Calculated properties

| Crystal | Symmetry | Case | Functional | Remark | Result | measured |
|---|---|---|---|---|---|---|
| D022 NbAl<sub>3</sub> | - | (100) face, film thickness 9.6 Å | rev-vdW-DF2 | - | theoretical bandgap 0.00 eV | bulk NbAl3 (tI8 (Al3Ti type), I4/mmm): band gap = 0 eV (a metal, no gap) |
| monoclinic CdGePAs | C2, #5 | indium dopant on a germanium site, 1 out of 10 | LDA | doubtful: it includes the strain energy of another functional's geometry | substitution energy E<sub>sub</sub> 0.27 eV | - |
| tetragonal Fe<sub>6</sub>Co<sub>2</sub>N | I4/mmm, #139 | (101) face, film thickness 16.5 Å | HSE06 | doubtful: it includes the strain energy of another functional's geometry | specific surface energy 2.10 J m⁻² | - |
| monoclinic TaNbO<sub>5</sub> | Cm, #8 | - | HSE06 | - | density ρ 4.707 g/cc; average nearest-neighbor distance 1.855 Å; length of lattice vector b 6.673 Å; lattice parameter c 5.801 Å; conventional unit cell angle β 130.9 °; mean interatomic distance between niobium and its 5 nearest neighbouring atoms 1.919 Å | - |
| natisite-type Na<sub>2</sub>TiGeO<sub>5</sub> | - | neutral germanium vacancy, supercell size: 36 atoms | PBEsol | - | cell spin magnetic moment 4 μB; maximum atom-resolved spin moment 0.731 μB | - |
| La4Cs4Se3STe4 | R3m | - | HSE06 | - | mean atomic volume 39.3 A^3/atom | - |
| monoclinic VAlO<sub>3</sub> | P2<sub>1</sub>/m, #11 | (100) face, film thickness 19.6 Å | PBEsol+DMFT | not the ground state | largest long-lived d-shell local moment in the paramagnetic state 1.964 μB; maximum instantaneous local moment of a d shell 2.198 μB | - |
| triclinic Ga<sub>4</sub>Al<sub>3</sub>AsSb<sub>6</sub> | P1, #1 | neutral gallium vacancy (site 4 of 4), 42-atom host supercell, chemical potentials taken from the elemental phases | PET-OMat-S (machine-learned potential) | - | formation enthalpy 1.95 eV | - |
| trigonal Sc<sub>2</sub>Rh<sub>3</sub>Ga | P-3m1, #164 | - | r2SCAN+SOC | doubtful: it includes the strain energy of another functional's geometry | E<sub>form</sub> -1.04 eV atom⁻¹ | - |
| tetragonal Ni<sub>9</sub>Si<sub>2</sub>Sb | P4/mmm, #123 | - | r2SCAN+rVV10 | - | E<sub>form</sub> -0.32 eV atom⁻¹ | - |
| tetragonal Mg<sub>8</sub>La | I4/mmm, #139 | - | SevenNet-0 (machine-learned potential) | doubtful: it relaxed to a cell whose proportions differ from the given one's by over 8% | C44 17.18 GPa; isotropic Poisson ratio (VRH) 0.345; longitudinal wave speed c<sub>L</sub> in a polycrystal 4.678 km s⁻¹; S-wave velocity of the polycrystalline material 2.273 km s⁻¹; Debye temperature from elastic wave velocities 259.6 K | - |
| RuIn2BiO8 | Cmmm | neutral Ru-on-In antisite, 24-atom cell | r2SCAN | doubtful | D(E) averaged from about 0.4 eV below to about 0.4 eV above E<sub>F</sub> 0.197 states/eV per atom; spin polarization around the Fermi energy -21.70 % | - |
| orthorhombic NiSeO<sub>4</sub> | Cmcm, #63 | niobium dopant on a selenium site, 1 out of 6 | HSE06 | doubtful: it includes the strain energy of another functional's geometry | substitution energy E<sub>sub</sub> -4.81 eV | - |
| hexagonal ordered Li<sub>3</sub>As<sub>0.5</sub>Sb<sub>0.5</sub> | P-6m2, #187 | (11-20) face, film thickness 4.5 Å | HSE06 | - | theoretical lowest direct band-gap energy E<sub>dir</sub> 1.472 eV | - |
| MnCl2Br2 | P-1 | neutral H interstitial, 30-atom cell | rVV10 | - | theoretical largest E<sub>g</sub> near the Fermi energy 0.447 eV; theoretical energy gap between occupied and unoccupied states 0.447 eV | - |
| rhombohedral Ti<sub>8</sub>CN<sub>4</sub> | R-3m, #166 | neutral interstitial argon atom, supercell size: 26 atoms | HSEsol | - | D(E) averaged from about 0.4 eV below to about 0.4 eV above E<sub>F</sub> 0.403 states/eV per atom | - |